Computed values

Compound, Symmetry, Case, Theory, Remark, Result
AlB2-type ZrB2, -, -, LDA, -, "near-Fermi-level density of states (DOS, window half-width ≈ 0.2 eV) 0.101 states/eV per atom"
K3OI, Pm-3m, at 6 GPa, PBEsol, -, harmonic mean of the directional hole effective masses 1.060 m_0
InGaAlP3, P3m1, uniaxially strained by +1.6% along [0001], PBEsol, without LO-TO splitting, ω_max(Γ) 425 1/cm
KLaO2, R-3m, -, WC, -, ΔHf -2.81 eV atom⁻¹